r2SCAN+rVV10 run on clean Rh(111), surface Rh atom (bonded to H and 9 Rh; level with the adsorbate-free surface's top heavy atom; one of 2 alike) beside reacted SiH(NMe2)3 (split into C6H18N3Si (on Rh) and H (on Rh)), 1.01 nm⁻² coverage (remark: other products may be lower) finished: bond length Rh-H = 1.92 Å, shortest bond length Rh-Rh = 2.63 Å, longest bond length Rh-Rh = 2.74 Å